compound, system, theory, remark, ¹⁷O quadrupole coupling constant (C_Q) [MHz]
amorphous InGaZnO4, "O atom (bonded to 1 In, 1 Ga and 1 Zn; 3.37 Å from the defect) at an O vacancy holding two H (charge 0; as two H on metals; the missing O was bonded to 2 In and 1 Ga; nearest metals In at 2.0 Å, Ga at 2.0 Å, In at 2.9 Å, Ga at 3.6 Å and Ga at 3.9 Å)", LAK on r2SCAN geometries, such values missed their lab check; a learned potential made the glass; includes a lasting rearrangement of the glass, 5.42